First-principles data

With PBEsol, we obtain for the (110) surface of Cs2TiCl4Br2 [Imm2] (18.0 Å film) a computed bandgap of 1.70 eV.
With r²SCAN, we obtain for a (112̄0)-oriented surface of ZrNbC₂ [No. 166] (6.4 Å film) an electronic density of states near the Fermi level (within about 0.2 eV) of 0.393 states/eV per atom.
Calculations on neutral Zr on the Ge site (Zr_Ge) (site 1 of 2) in HfZrGe₂O₈ [No. 82] (24-atom cell) with rev-vdW-DF2 yield a computed widest band gap in the vicinity of the Fermi level of 4.219 eV and a computed HOMO-LUMO gap of 4.219 eV.
With PBEsol, we obtain for a (101)-oriented surface of Fe₂B [No. 140] (6.4 Å film) an electronic density of states near the Fermi level (within about 0.2 eV) of 0.848 states/eV per atom, a DOS spin polarization near E_F of -36.25 % and a highest spin moment of any atom of 2.473 μB.
Calculations on a (112̄0)-oriented surface of YAlO₃ [No. 167] (10.5 Å film) with PBEsol yield an average nearest-neighbor distance of 1.934 angstrom, a film thickness (nucleus to nucleus) of 9.774 angstrom and a separation of the closest pair of atoms of 1.820 angstrom.
With rSCAN, we obtain for a (010)-oriented surface of CaZn₃O₄ [No. 38] (11.8 Å film) (remark: doubtful: it includes the strain energy of another functional's geometry) a surface energy of 0.87 J/m².
With revPBE+D3(BJ), we obtain for a neutral N-site vacancy (V_N) (site 4 of 8) in Sn₃GeSi₂N₈ [No. 6] (28-atom cell) (remark: doubtful) a computed widest band gap in the vicinity of the Fermi level of 1.181 eV.
Calculations on neutral Si on the Sn site (Si_Sn) in Sn₂GeSiO₈ [No. 5] (24-atom cell, from the pure elements) with PBEsol (remark: doubtful) yield an E_f of -4.29 eV.